Simulation summary

Calculations on the reaction O-H* + Ru(EtCp)2 → O-Ru(EtCp)* + EtCpH (Ru(EtCp)2 = bis(ethylcyclopentadienyl)ruthenium) at a full inhibitor layer of methanesulfonic acid (bound by MeSO3H + OH* → CH3SO3* + H2O; 3.4 per nm²) on amorphous SiO2 film surface with an areal OH density of 4.1/nm² (surface cell area 1.45 nm², p = 10 Pa) with transition-state theory on ωB97M-V//r²SCAN+rVV10 (remark: not checked against measurements; a spectator ligand has slipped on or left its metal; one patch of a glass that a learned potential made; the slab has a lower form; with estimated vibrations) yield a lg(r_net / s⁻¹) per site, competing pathways excluded, T = 150 °C of -43.5, a lg(r_net / s⁻¹) per site, competing pathways excluded, T = 250 °C of -35.8 and a lg(r_net / s⁻¹) per site, competing pathways excluded, T = 350 °C of -30.6.